{"formula": "monoclinic HfO2", "case": "Tc on Hf's site, charge -1, spin 1, about C1 symmetry, nucleus: Hf with 7 O at 2.04 to 2.24 Å, 3.33 Å from the atom with the most spin", "xc": "HSE", "remark": "hardly checked against measurements for such a metal; the isotropic part lacks core polarization", "¹⁷⁷Hf principal hyperfine coupling constant (smallest in magnitude) [MHz]": 5.27, "intermediate-magnitude principal value of the ¹⁷⁷Hf hyperfine tensor [MHz]": 5.53, "¹⁷⁷Hf principal hyperfine coupling constant (largest in magnitude) [MHz]": 6.34}